PET-MAD-S 1.6 (machine-learned potential) run on SrAuCuGe2 [I-4m2], Al substituting for Ge, 1 in 10 finished: ΔE_sub = -0.05 eV